Calculated properties

- Al6 Co2 Cu3 Rh1 (Cmmm): vdW-DF2 (remark: doubtful) maximum local spin moment 0.479 μB
- 1T''-niobium ditelluride: r2SCAN electronic density of states near the Fermi level (within about 0.4 eV) 0.375 states/eV per atom
- Ni1 Ti1, film with its surfaces parallel to the (010) planes, t ≈ 10 Å, outermost Ni atoms replaced with Pt: LDA WF 4.9 eV
- ε-indium monoselenide (P-6m2), 2D sheet, number of layers: 2: PBE+D3(BJ) mean nearest-neighbour distance 2.661 Å, z_max − z_min of the atomic positions 13.70 Å, average interlayer spacing 8.322 Å
- monoclinic ZrO2 (P21/c), (001) surface, 8.0 Å film: PBE mean nearest-neighbour distance 2.007 Å, geometric slab thickness excluding atomic radii 7.312 Å, smallest interatomic separation 1.979 Å
- rhombohedral Sb (R-3m): PBE+SOC (remark: doubtful) electronic density of states near the Fermi level (within about 0.4 eV) 0.164 states/eV per atom
- A15 V3Co: PBE electronic density of states near the Fermi level (within about 0.4 eV) 1.028 states/eV per atom
- ceria (cerium(IV) oxide) (Fm-3m): PBEsol unit cell dimension a 5.398 Å, ρ_calc 7.268 g/cc, mean nearest-neighbour distance 2.337 Å, mean separation ⟨d⟩ between cerium and its 8 closest neighbors 2.337 Å; vs experiment: a = 5.41 Å (fluorite, X-ray diffraction), density = 7.13 g/cm³ (298 K)
- HfO2 (P42/nmc), (100) surface, 7.1 Å film: r2SCAN surface formation energy 1.3 J m-2
- WMoO4 (Cm), sheet, 3 layers: PBE+D3(BJ) CBM depth below vacuum 5.4 eV
- Ga1 In1 P1 Sb1 (Pmm2), neutral gallium-on-phosphorus antisite, (001) biaxial strain ε = -1.6% (indexed on the ordered crystal's axes), 32 atoms per cell, elemental reference states: PBE (remark: doubtful) formation energy E_f 1.1 eV
- Hf2 N5 Zr3 (100) (C2/m), 4.6 Å thick film: PBEsol electronic density of states near the Fermi level (within about 0.2 eV) 0.324 states/eV per atom
- luzonite AlGa3As4 (P-43m): PBEsol calculated bandgap energy 0.7 eV; vs experiment: Ga0.75Al0.25As (alloy, F-43m): band gap = 1.81 eV (film, 300 K, direct, reflectivity)
- Bi3 Sb1 Se3 Te3, 2D sheet: PBE (remark: doubtful) CBM depth below vacuum 4.8 eV
- silver(I) selenide (Ag2Se) (Fm-3m): HSE03 calculated bandgap energy 0.0 eV; vs experiment: Ag2Se (P212121): band gap = 0.08 eV (293 K)
- SiGe (P63mc), Sb substituting for Si (site 2 of 2), 1 in 16: MACE-MPA-0 (machine-learned potential) energy of substitution 0.5 eV
- B2 In1 N3 (Cmc2_1): PET-MAD-S 1.6 (machine-learned potential) Hill-averaged shear modulus GH 183.4 GPa, Young's modulus (Voigt–Reuss–Hill average) 461.3 GPa, highest Γ-point phonon frequency of the simulation cell 1037 cm-1, energy relative to the composition-weighted average of InN and BN in their P63mc forms 248.7 meV/atom, Poisson's ratio from the Hill-averaged bulk and shear moduli 0.257, longitudinal sound velocity vl (polycrystalline) 9.632 km s⁻¹
- ilmenite-type LN (0001) (R-3), 14.2 Å thick film: PBEsol VBM depth below vacuum 6.7 eV
- Mo2 S7 Se1 W2 (Cm), neutral sulfur-site vacancy (site 1 of 7), 24-atom supercell: HSE06 calculated widest gap in the density of states around EF 1.060 eV, calculated occupied-unoccupied gap 1.060 eV
- N3 Ta1 Ti1 W1 (P3), neutral tungsten-on-tantalum antisite, pure-element reservoirs, 36-atom supercell: PBEsol formation energy E_f 1.6 eV
- NbMoAs4 (C2/m), (100) surface, 4.2 Å film: r2SCAN+rVV10 electronic density of states near the Fermi level (within about 0.2 eV) 1.014 states/eV per atom
- Mo1 Se4 W1 (Pmmn), 2D sheet, 1 monolayer: optB88-vdW CBM depth below vacuum 4.0 eV
- Ge1 Mo1 O4 (Cmmm): r2SCAN (remark: not the ground state) electronic density of states near the Fermi level (within about 0.2 eV) 0.229 states/eV per atom, spin polarization near EF 65.70 %, maximum local spin moment 0.956 μB
- In1 O3 Sc1 (11-20) (R3c), 8.1 Å thick film: PBEsol VBM depth below vacuum 6.6 eV
- Ru4Al3Ge (Im-3m): PET-OMAD-S (machine-learned potential) transverse wave speed cT in a polycrystalline solid 3.437 km s⁻¹, Debye temperature from elastic constants 483.8 K
- ZnO (P42/mnm), (100) surface, 11.0 Å film: MS2 calculated bandgap energy 1.0 eV; vs experiment: bulk ZnO (wurtzite, P63mc): band gap = 3.4 eV (300 K)
- Br1 In2 P1 (Pmn2_1): PBE+D3(BJ) unit cell dimension a 3.843 Å, cell parameter along the b axis 11.09 Å, c 5.472 Å, ρ_calc 4.848 g/cc, mean nearest-neighbour distance 2.661 Å, average interlayer spacing 11.09 Å
- S4 Sn1 Ti1 (C2/m), 2D sheet, number of layers: 2: r2SCAN+rVV10 CBM depth below vacuum 6.4 eV
- cobalt(II) telluride (CoTe) (P6_3/mmc), iron replacing cobalt, 25% Fe-doped: PBE (remark: doubtful: the average over energy may be far from the value at the Fermi level itself, and can even change the other way) electronic density of states near the Fermi level (within about 0.4 eV) 0.896 states/eV per atom
- boron phosphide (BP), 2D sheet: PBEsol CBM depth below vacuum 4.3 eV
- CaF2-type nickel disilicide (111), 9.4 Å thick film: PBEsol mean nearest-neighbour distance 2.306 Å, geometric slab thickness excluding atomic radii 7.514 Å, smallest interatomic separation 2.295 Å
- kesterite Cu2ZnSnSe4 (I-4), V substituting for Sn, 1 in 4: PBEsol unit cell dimension a 5.632 Å, c 11.24 Å, mean dopant–neighbour distance over the 4 closest atoms 2.377 Å, relative change in volume per atom -1.989 %